Simulation summary

At the r2SCAN with spin–orbit coupling level, holes in Sb2O2(SO4) [P21212] shows a thermoelectric power at room temperature and a carrier density of 1e+18 cm⁻³ of 699 μV K⁻¹, a thermoelectric power at room temperature and a carrier density of 1e+19 cm⁻³ of 501 μV K⁻¹, a thermoelectric power at room temperature and a carrier density of 1e+20 cm⁻³ of 305 μV K⁻¹ and a thermoelectric power at room temperature and a carrier density of 1e+21 cm⁻³ of 121 μV K⁻¹.

At the HSE06 with spin–orbit coupling level, electrons in CsAgBr2 [Cmcm] shows a thermoelectric power at room temperature and a carrier density of 1e+18 cm⁻³ of -347 μV K⁻¹, a thermoelectric power at room temperature and a carrier density of 1e+19 cm⁻³ of -163 μV K⁻¹ and a thermoelectric power at room temperature and a carrier density of 1e+20 cm⁻³ of -46 μV K⁻¹.

According to r2SCAN with spin–orbit coupling, electrons in ordered Hg0.5Cd0.5Se [P3m1] (remark: The undoped crystal's own electrons and holes change the coefficient by 10 μV/K or more up to 10¹⁸ per cm³ at 600 K and up to 10¹⁹ at 900 K, and the second set's often at heavier doping and lower temperature too. Those values hang on the gap, and on giving electrons and holes the same relaxation time. r2SCAN usually makes a gap too narrow. HSE06 gives these bands a gap of 0.47 eV) has a thermoelectric power at room temperature and a carrier density of 1e+18 cm⁻³ of -89 μV K⁻¹ and a thermoelectric power at room temperature and a carrier density of 1e+19 cm⁻³ of -40 μV K⁻¹.

According to HSE06 with spin–orbit coupling, electrons in ZnGe2F6 [C2/c] has a thermoelectric power at room temperature and a carrier density of 1e+18 cm⁻³ of -724 μV K⁻¹, a thermoelectric power at room temperature and a carrier density of 1e+19 cm⁻³ of -526 μV K⁻¹, a thermoelectric power at room temperature and a carrier density of 1e+20 cm⁻³ of -330 μV K⁻¹ and a thermoelectric power at room temperature and a carrier density of 1e+21 cm⁻³ of -147 μV K⁻¹.

At the r2SCAN with spin–orbit coupling level, electrons in Y3ScS6 [P21/m] shows a thermoelectric power at room temperature and a carrier density of 1e+18 cm⁻³ of -502 μV K⁻¹, a thermoelectric power at room temperature and a carrier density of 1e+19 cm⁻³ of -306 μV K⁻¹, a thermoelectric power at room temperature and a carrier density of 1e+20 cm⁻³ of -127 μV K⁻¹ and a thermoelectric power at room temperature and a carrier density of 1e+21 cm⁻³ of -17 μV K⁻¹.

According to r2SCAN with spin–orbit coupling, holes in BaIn2 [Imma] (remark: The undoped crystal's own electrons and holes change the coefficient by 10 μV/K or more up to 10²¹ per cm³ at 300 K, up to 10²¹ at 600 K and up to 10²¹ at 900 K, and the second set's often at heavier doping and lower temperature too. Those values hang on the overlap, and on giving electrons and holes the same relaxation time. r2SCAN can close a real gap. HSE06 gives these bands no gap) has a thermoelectric power at room temperature and a carrier density of 1e+18 cm⁻³ of 1 μV K⁻¹, a thermoelectric power at room temperature and a carrier density of 1e+19 cm⁻³ of 1 μV K⁻¹, a thermoelectric power at room temperature and a carrier density of 1e+20 cm⁻³ of 1 μV K⁻¹ and a thermoelectric power at room temperature and a carrier density of 1e+21 cm⁻³ of 10 μV K⁻¹.

According to HSE06 with spin–orbit coupling, holes in RhIn3 [P42/mnm] has a thermoelectric power at room temperature and a carrier density of 1e+18 cm⁻³ of -2 μV K⁻¹, a thermoelectric power at room temperature and a carrier density of 1e+19 cm⁻³ of -2 μV K⁻¹, a thermoelectric power at room temperature and a carrier density of 1e+20 cm⁻³ of -2 μV K⁻¹ and a thermoelectric power at room temperature and a carrier density of 1e+21 cm⁻³ of -6 μV K⁻¹.

At the r2SCAN with spin–orbit coupling level, electrons in Na4SnO3 [Cc] shows a thermoelectric power at room temperature and a carrier density of 1e+18 cm⁻³ of -583 μV K⁻¹, a thermoelectric power at room temperature and a carrier density of 1e+19 cm⁻³ of -385 μV K⁻¹, a thermoelectric power at room temperature and a carrier density of 1e+20 cm⁻³ of -188 μV K⁻¹ and a thermoelectric power at room temperature and a carrier density of 1e+21 cm⁻³ of -40 μV K⁻¹.

At the r2SCAN with spin–orbit coupling level, electrons in caesium platinide [P63/mmc] shows a thermoelectric power at room temperature and a carrier density of 1e+18 cm⁻³ of -670 μV K⁻¹, a thermoelectric power at room temperature and a carrier density of 1e+19 cm⁻³ of -472 μV K⁻¹, a thermoelectric power at room temperature and a carrier density of 1e+20 cm⁻³ of -274 μV K⁻¹ and a thermoelectric power at room temperature and a carrier density of 1e+21 cm⁻³ of -90 μV K⁻¹.

According to r2SCAN with spin–orbit coupling, holes in ErNbO4 [C2/c] has a thermoelectric power at room temperature and a carrier density of 1e+18 cm⁻³ of 629 μV K⁻¹, a thermoelectric power at room temperature and a carrier density of 1e+19 cm⁻³ of 431 μV K⁻¹, a thermoelectric power at room temperature and a carrier density of 1e+20 cm⁻³ of 241 μV K⁻¹ and a thermoelectric power at room temperature and a carrier density of 1e+21 cm⁻³ of 101 μV K⁻¹.

At the HSE06 with spin–orbit coupling level, holes in zirconium(IV) molybdate [P-3m1] shows a thermoelectric power at room temperature and a carrier density of 1e+18 cm⁻³ of 774 μV K⁻¹, a thermoelectric power at room temperature and a carrier density of 1e+19 cm⁻³ of 575 μV K⁻¹, a thermoelectric power at room temperature and a carrier density of 1e+20 cm⁻³ of 377 μV K⁻¹ and a thermoelectric power at room temperature and a carrier density of 1e+21 cm⁻³ of 184 μV K⁻¹.

At the HSE06 with spin–orbit coupling level, electrons in Ca5Ge3 [I4/mcm] shows a thermoelectric power at room temperature and a carrier density of 1e+18 cm⁻³ of 0 μV K⁻¹, a thermoelectric power at room temperature and a carrier density of 1e+19 cm⁻³ of -3 μV K⁻¹, a thermoelectric power at room temperature and a carrier density of 1e+20 cm⁻³ of -26 μV K⁻¹ and a thermoelectric power at room temperature and a carrier density of 1e+21 cm⁻³ of -22 μV K⁻¹.

According to HSE06 with spin–orbit coupling, holes in Zn2GeSiAs4 [I-4] has a thermoelectric power at room temperature and a carrier density of 1e+18 cm⁻³ of 418 μV K⁻¹, a thermoelectric power at room temperature and a carrier density of 1e+19 cm⁻³ of 239 μV K⁻¹, a thermoelectric power at room temperature and a carrier density of 1e+20 cm⁻³ of 104 μV K⁻¹ and a thermoelectric power at room temperature and a carrier density of 1e+21 cm⁻³ of 39 μV K⁻¹.

At the r2SCAN with spin–orbit coupling level, holes in RbNaS [P4/nmm] shows a thermoelectric power at room temperature and a carrier density of 1e+18 cm⁻³ of 623 μV K⁻¹, a thermoelectric power at room temperature and a carrier density of 1e+19 cm⁻³ of 427 μV K⁻¹, a thermoelectric power at room temperature and a carrier density of 1e+20 cm⁻³ of 244 μV K⁻¹ and a thermoelectric power at room temperature and a carrier density of 1e+21 cm⁻³ of 100 μV K⁻¹.

At the HSE06 with spin–orbit coupling level, holes in BaGeB2S6 [P1] shows a thermoelectric power at room temperature and a carrier density of 1e+18 cm⁻³ of 706 μV K⁻¹, a thermoelectric power at room temperature and a carrier density of 1e+19 cm⁻³ of 508 μV K⁻¹, a thermoelectric power at room temperature and a carrier density of 1e+20 cm⁻³ of 311 μV K⁻¹ and a thermoelectric power at room temperature and a carrier density of 1e+21 cm⁻³ of 126 μV K⁻¹.

At the r2SCAN with spin–orbit coupling level, holes in Cs3IO5 [Cmcm] (remark: The holes are so heavy that they may hop rather than move in bands, which the calculation assumes) shows a thermoelectric power at room temperature and a carrier density of 1e+18 cm⁻³ of 797 μV K⁻¹, a thermoelectric power at room temperature and a carrier density of 1e+19 cm⁻³ of 598 μV K⁻¹, a thermoelectric power at room temperature and a carrier density of 1e+20 cm⁻³ of 400 μV K⁻¹ and a thermoelectric power at room temperature and a carrier density of 1e+21 cm⁻³ of 199 μV K⁻¹.

According to HSE06 with spin–orbit coupling, holes in Rb2LiAsO4 [Cmc21] (remark: The holes are so heavy that they may hop rather than move in bands, which the calculation assumes) has a thermoelectric power at room temperature and a carrier density of 1e+18 cm⁻³ of 732 μV K⁻¹, a thermoelectric power at room temperature and a carrier density of 1e+19 cm⁻³ of 534 μV K⁻¹, a thermoelectric power at room temperature and a carrier density of 1e+20 cm⁻³ of 338 μV K⁻¹ and a thermoelectric power at room temperature and a carrier density of 1e+21 cm⁻³ of 156 μV K⁻¹.

According to HSE06 with spin–orbit coupling, holes in PtGeS [Pca21] has a thermoelectric power at room temperature and a carrier density of 1e+18 cm⁻³ of 531 μV K⁻¹, a thermoelectric power at room temperature and a carrier density of 1e+19 cm⁻³ of 338 μV K⁻¹, a thermoelectric power at room temperature and a carrier density of 1e+20 cm⁻³ of 174 μV K⁻¹ and a thermoelectric power at room temperature and a carrier density of 1e+21 cm⁻³ of 63 μV K⁻¹.

According to r2SCAN with spin–orbit coupling, holes in HfNb3O6 [R-3] (remark: The undoped crystal's own electrons and holes change the coefficient by 10 μV/K or more up to 10¹⁸ per cm³ at 900 K, and the second set's often at heavier doping and lower temperature too. Those values hang on the gap, and on giving electrons and holes the same relaxation time. r2SCAN usually makes a gap too narrow. HSE06 gives these bands a gap of 2.00 eV) has a thermoelectric power at room temperature and a carrier density of 1e+18 cm⁻³ of 631 μV K⁻¹, a thermoelectric power at room temperature and a carrier density of 1e+19 cm⁻³ of 434 μV K⁻¹, a thermoelectric power at room temperature and a carrier density of 1e+20 cm⁻³ of 240 μV K⁻¹ and a thermoelectric power at room temperature and a carrier density of 1e+21 cm⁻³ of 77 μV K⁻¹.

According to HSE06 hybrid DFT, electrons in A-type dipraseodymium trioxide has a thermoelectric power at room temperature and a carrier density of 1e+18 cm⁻³ of -518 μV K⁻¹, a thermoelectric power at room temperature and a carrier density of 1e+19 cm⁻³ of -321 μV K⁻¹, a thermoelectric power at room temperature and a carrier density of 1e+20 cm⁻³ of -142 μV K⁻¹ and a thermoelectric power at room temperature and a carrier density of 1e+21 cm⁻³ of -56 μV K⁻¹.

According to r2SCAN with spin–orbit coupling, holes in Ba2BiInS5 [Cmc21] has a thermoelectric power at room temperature and a carrier density of 1e+18 cm⁻³ of 564 μV K⁻¹, a thermoelectric power at room temperature and a carrier density of 1e+19 cm⁻³ of 367 μV K⁻¹, a thermoelectric power at room temperature and a carrier density of 1e+20 cm⁻³ of 186 μV K⁻¹ and a thermoelectric power at room temperature and a carrier density of 1e+21 cm⁻³ of 45 μV K⁻¹.

According to r2SCAN with spin–orbit coupling, holes in CaZnSi [P63/mmc] (remark: The undoped crystal's own electrons and holes change the coefficient by 10 μV/K or more up to 10²⁰ per cm³ at 300 K, up to 10²⁰ at 600 K and up to 10²⁰ at 900 K, and the second set's often at heavier doping and lower temperature too. Those values, of which some even have their sign reversed, hang on the overlap, and on giving electrons and holes the same relaxation time. r2SCAN can close a real gap. HSE06 gives these bands no gap) has a thermoelectric power at room temperature and a carrier density of 1e+18 cm⁻³ of -20 μV K⁻¹, a thermoelectric power at room temperature and a carrier density of 1e+19 cm⁻³ of -19 μV K⁻¹, a thermoelectric power at room temperature and a carrier density of 1e+20 cm⁻³ of -14 μV K⁻¹ and a thermoelectric power at room temperature and a carrier density of 1e+21 cm⁻³ of 14 μV K⁻¹.

At the r2SCAN with spin–orbit coupling level, holes in Be2GeSiN4 [I-4] shows a thermoelectric power at room temperature and a carrier density of 1e+18 cm⁻³ of 629 μV K⁻¹, a thermoelectric power at room temperature and a carrier density of 1e+19 cm⁻³ of 432 μV K⁻¹, a thermoelectric power at room temperature and a carrier density of 1e+20 cm⁻³ of 244 μV K⁻¹ and a thermoelectric power at room temperature and a carrier density of 1e+21 cm⁻³ of 104 μV K⁻¹.

At the r2SCAN with spin–orbit coupling level, holes in Pb3GeO5 [P21] shows a thermoelectric power at room temperature and a carrier density of 1e+18 cm⁻³ of 587 μV K⁻¹, a thermoelectric power at room temperature and a carrier density of 1e+19 cm⁻³ of 390 μV K⁻¹, a thermoelectric power at room temperature and a carrier density of 1e+20 cm⁻³ of 206 μV K⁻¹ and a thermoelectric power at room temperature and a carrier density of 1e+21 cm⁻³ of 72 μV K⁻¹.